Simulation summary

## OH-terminated α-cristobalite SiO2(101) bearing 4.9 single Si–OH groups per square nanometer, C atom (in C3H9O3Si; bonded to 3 H and O; one of 3 alike) of the adsorbed product of the step O-H* + SiPh(OMe)3 → O-Si(OMe)3* + C6H6, coverage 0.61 × 10¹⁴ cm⁻²
HSE06 ΔSCF on r2SCAN+rVV10 geometries results
remark: not checked against measurements; the product may have lower forms
core-level C 1s binding-energy shift (relative to C bonded to 3 H and O in gaseous SiPh(OMe)3): 0.25 eV